Calculated properties

At the DFT-r2SCAN level, Ge3 Ir4 Si1 Y2 in P-4m2 shows a computed band gap with SOC of 0.00 eV.

At the r²SCAN+rVV10 level, Pb2(Se2)(SeH)2 in P1 shows a convex hull distance ΔE_hull of 54 meV atom⁻¹, a cohesive energy E_c of 3.00 eV atom⁻¹, a crystallographic density D_x of 6.11 g/cc and a SOC-corrected formation energy of -0.234 eV atom⁻¹.

At the r²SCAN+rVV10 level, C20H14Br2O2 in P-1 shows a mean net atomic charge of C from Bader analysis of 0.09 e, a mean net atomic charge of H from Bader analysis of 0.05 e, a mean net atomic charge of O from Bader analysis of -1.13 e and a mean net atomic charge of Br from Bader analysis of -0.10 e.

According to DFT-r2SCAN, Ir4 Ni1 W5 in P4/mmm has an average volume of tungsten atoms by Bader partitioning of 13.4 Å3, an average volume of nickel atoms by Bader partitioning of 12.2 Å3 and an average volume of iridium atoms by Bader partitioning of 16.5 Å3.

At the DFT-r2SCAN level, Ir3 Zr1 in P63/mmc shows a nearest-neighbour Ir–Ir distance of 2.73 Å and a minimum zirconium–iridium bond distance d_min of 2.82 Å.

According to r²SCAN+U, K6 Np1 O6 in R-3 has a magnitude of C_Q(O) of 1.91 MHz and a highest-frequency O NQR line of 0.564 MHz.

At the r²SCAN+U level, Fe1 Ni2 O6 Pa1 in R3 shows an in-plane electron effective mass m*_ab of 28 m0 and a conduction-band effective mass along c of 16 m0.

According to DFT-HSE06, Ca1 O7 P2 V1 in P-1 has a computed lowest direct bandgap of 4.23 eV.